DFT results

- amorphous Al2O3 with 7.2 F per nm², surface Al atom (bonded to F and 4 O, and to I of the adsorbate; 1.9 Å below the adsorbate-free surface's top heavy atom) beside intact adsorbed SiH2I2, coverage 0.90 per nm²: HSE06 ΔSCF on r²SCAN+rVV10 geometries (remark: its lab check passed, but had no case like this; one small patch, and a learned potential made the glass; the surface is metastable, as it has a lower form; its calibration, in a metal, may not carry over) E_B(Al 2p3/2) (adsorbate-free surface E_vac = 0, calibrated to one experimental line) 81.79 eV
- AlN(10-10), with one NH2 on each top Al and one H on each top N, Al atom (bonded to 2 C and Cl, and to N of the surface) of intact adsorbed AlMe2Cl, coverage 1.08 per nm²: HSE06 ΔSCF on r²SCAN+rVV10 geometries (remark: its lab check passed, but had no case like this; its calibration, in a metal, may not carry over) E_B(Al 2p3/2) (adsorbate-free surface E_vac = 0, calibrated to one experimental line) 77.29 eV